Within DFT-PBEsol, a Pb<sub>Mg</sub> center (site 2 of 6) in Mg<sub>4</sub>YCu [Cmmm] (on 1 of 32 sublattice sites) is found to have a ΔE<sub>sub</sub> of -0.61 eV. Within DFT-r2SCAN, Ni<sub>2</sub>GaO<sub>4</sub> [I4<sub>1</sub>/amd] is found to have a density of electronic states g(E) within roughly 0.4 eV on either side of the Fermi level of 0.401 states/eV per atom, a degree of spin polarisation around E<sub>F</sub> of 95.51 % and a largest on-site spin moment of 1.353 Bohr magnetons. Cs<sub>2</sub>AuMnBr<sub>6</sub> [I4/mmm] was studied in DFT-PBEsol, where its calculated energy gap between occupied and unoccupied states equals 0.389 eV. Within mBEEF, the Ge<sub>2</sub>Te<sub>3</sub> (11-20) surface [R-3m] (4.1 Å thin film) is found to have a work function Φ of 5.37 eV. A Pb<sub>In</sub> center (site 2 of 2) in Ti<sub>12</sub>AgIn<sub>3</sub> [P4/mmm] (on 1 of 6 sublattice sites) was studied in r2SCAN+SOC, where its density of electronic states g(E) within roughly 0.4 eV on either side of the Fermi level equals 1.262 states/eV per atom. Within DFT-r2SCAN, the (11-20) surface of V4InGaC2 [P-6m2] (5.9 Å film) is found to have a mean nearest-neighbour distance of 2.135 angstrom, a separation of the film's two opposite outermost atomic planes of 4.848 angstrom and a shortest nearest-neighbor distance of 1.896 angstrom. Within r2SCAN+D3(BJ), a nanosheet of Hf<sub>2</sub>ZrTiTe<sub>8</sub> [C2/m] (thickness 1 layer) is found to have a calculated energy gap of 0.00 eV. the Mg<sub>2</sub>NiAg (110) surface [Fm-3m] (8.9 Å thin film) was studied in DFT-PBEsol, where its density of electronic states g(E) within roughly 0.2 eV on either side of the Fermi level equals 0.452 states/eV per atom. A neutral Au<sub>Pt</sub> center (next to 1 Au and 11 Pt) in Pt<sub>8</sub>Au [I4/mmm] (27 atoms per supercell) was studied in TASK, where its density of electronic states g(E) within roughly 0.4 eV on either side of the Fermi level equals 1.323 states/eV per atom. Within BEEF-vdW, a neutral Vac<sub>Lu</sub> center in LuAg<sub>4</sub> [C2/m] (30-atom cell, Ag-rich growth conditions) (remark: doubtful: it includes the strain energy of another functional's geometry) is found to have an E<sub>form</sub> of 0.79 eV. Within DFT-r2SCAN, Ta<sub>10</sub>CoIr [C2/m] is found to have a mass per unit volume of 16.71 g/cm3, a mean nearest-neighbour distance of 2.768 angstrom, a unit-cell edge length a of 9.098 angstrom, a b-axis lattice constant of 9.082 angstrom, a length of lattice vector c of 5.451 angstrom and a lattice angle β of the conventional cell of 114.6 deg. Within DFT-r2SCAN, the (11-20) surface of Cs4BeP2 [R-3m] (14.9 Å film) is found to have an E<sub>vac</sub> − E<sub>VBM</sub> of 2.22 eV.